{"formula": "orpiment (As2S3)", "xc": "HSE", "energy of formation [eV per atom]": -0.15, "observed": "formation enthalpy -85.8 kJ/mol, or -0.178 eV/atom (α, orpiment, 298.15 K)"}
{"formula": "Cu6Sn5", "sg": "C2/c", "xc": "BEEF-vdW", "energy of formation [eV per atom]": 0.01, "observed": "formation enthalpy -77.4 kJ/mol, or -0.07293 eV/atom (η', 298 K)"}
{"formula": "SrTa2O6", "sg": "Pnma", "xc": "DFT-LDA", "energy of formation [eV per atom]": -3.37}
{"formula": "FeSi-type ReSi", "xc": "GGA-PBEsol", "energy of formation [eV per atom]": -0.36, "observed": "formation enthalpy -10.2 kcal/mol (cubic)"}